Calculated properties

Compound & Symmetry & Case & Functional & ρ_res [uOhm cm] & Concentration-normalised residual resistivity of the defects [μΩ cm per % of sites] \\
\hline
molybdenum (Mo) & Im-3m & random substitution of molybdenum by sulfur, c = 3.0/100 per lattice site, no phonons, direction-averaged & LDA + Kubo-Greenwood on PBEsol geometries & 26.6 & 8.9 \\